First-principles data

formula & method & ΔE_v (film relative to the substrate) [eV] & ΔE_c (film relative to the substrate) [eV] & experiment \\
\hline
film of C2/m Ga2O3(100) on F-43m CuI(100) & r2SCAN+rVV10 with HSE06 band edges & -3.29 & -1.68 & the interface of CuI with Ga2O3 (β): valence band offset 0.25 eV (in size, 298 K, CuI film by iodination of sputtered Cu, XPS core-level); the interface of Ga2O3 with CuI: conduction band offset 1.25 eV (in size, XPS Kraut method) \\
film of P63mc AlN(10-10) on Cmcm SnSe(010) & r2SCAN+rVV10 with HSE06 band edges & -2.30 & 2.85 & - \\
Fm-3m LiCl(100) on P4/ncc Sr3SiO5(100) & r2SCAN+rVV10 with HSE06 band edges & -2.14 & 0.145 & - \\
film of Fm-3m Li2Se(111) on P-3m1 Ge2As2Te5(0001) & r2SCAN+rVV10 with HSE06 band edges & -0.311 & 2.91 & - \\